## porous OSG (SiCOH) with CH3/Si = 2/3 (Si₂₇C₁₈O₄₅H₅₄ cell), over 5 cells of 144 atoms
r2SCAN+rVV10 results
remark: the glass is a bond-switching model
density: 1.32 g/cm³

## HfO₂ in the tetragonal P42/nmc phase with 6.25% tin substitution on the cation sublattice, clamped to the polar phase's (111) plane at 0% biaxial strain, in its own lowest orientation, one quasi-random Hf30Sn2O64 cell
r2SCAN+rVV10 results
remark: the tetragonal cell is distorted, and is tetragonal only on average
volumetric mass density: 10.289 g/cm3
effective polar-mode frequency: 172 cm^-1

## m-phase HfO₂ (P21/c) containing lanthanum at 3.12% and niobium at 3.12% of all cations, stress-free, one quasi-random Hf30LaNbO64 cell
r2SCAN+rVV10 results
volumetric mass density: 9.942 g/cm3
effective polar-mode frequency: 338 cm^-1

## RhAl (Pm-3m), randomly placed interstitial H atoms, 6.1 per 100 lattice sites
GGA-PBEsol results
crystallographic density Dx: 8.05 g/cm3
volumetric strain with respect to the ideal crystal with an equal number of sites (error bar of at least 0.5 percentage points): 2.3 %

## wurtzite ZnO with Mg on 25% of the cation sites, with the dopants filling whole columns along c, stress-free, Zn36Mg12O48 cell
r2SCAN+rVV10 results
volumetric mass density: 5.041 g/cm3
effective polar optical phonon frequency in the plane normal to c: 433 cm^-1
effective polar phonon frequency along c: 402 cm^-1

## Ce-substituted Hf₀.₂₅Zr₀.₇₅O₂ (monoclinic, P21/c) with a Ce cation fraction of 6.25%, stress-free, one quasi-random Zr23Hf7Ce2O64 cell
r2SCAN+rVV10 results
volumetric mass density: 6.829 g/cm3
effective polar-mode frequency: 340 cm^-1

## m-ZrO₂ (P21/c), clamped to the polar phase's (101) plane at -3% biaxial strain, in its own lowest orientation
r2SCAN+rVV10 results
remark: the monoclinic phase is strongly distorted
volumetric mass density: 5.862 g/cm3
effective polar-mode frequency: 309 cm^-1

## AlIr (Pm3̄m), randomly distributed Ir vacancies, 2.8 per 100 lattice sites, or 6% of the Ir sites
GGA-PBEsol results
crystallographic density Dx: 13.1 g/cm3
volumetric strain with respect to the ideal crystal with an equal number of sites (error bar of at least 0.5 percentage points): -1.0 %

## solid C20H28N8Si (SMILES Cc1cc(C)n([Si](n2nc(C)cc2C)(n2nc(C)cc2C)n2nc(C)cc2C)n1), molecular crystal, space group P-1, 4 formula units per primitive cell
rev-vdW-DF2 results
volumetric mass density: 1.268 g/cm3

## yttrium-doped wurtzite Al₀.₇₅Sc₀.₂₅N (8.33% of cation sites), (0001) film at 0% biaxial strain, one quasi-random Al32Sc12Y4N48 cell
r2SCAN+rVV10 results
volumetric mass density: 3.579 g/cm3
effective polar optical phonon frequency in the plane normal to c: 593 cm^-1
effective polar phonon frequency along c: 476 cm^-1

## solid Ta(C5Me5)(C7H7) (C7H7 has SMILES C1=CC=C[CH-]C=C1), molecular crystal, space group Pnma, 4 formula units per primitive cell, an ordered model of a disordered crystal
rev-vdW-DF2 results
volumetric mass density: 1.920 g/cm3
smallest lattice constant: 10.365 Å
median(a, b, c): 11.285 Å
greatest of the three unit-cell edge lengths: 12.047 Å

## tetragonal (P42/nmc) Hf0.5Zr0.5O2 with La on 3.12% of the cation sites, Ga on 3.12% of the cation sites and compensating vacancies on 1.56% of the O sites, stress-free, one quasi-random Hf15Zr15LaGaO63 cell
r2SCAN+rVV10 results
volumetric mass density: 8.146 g/cm3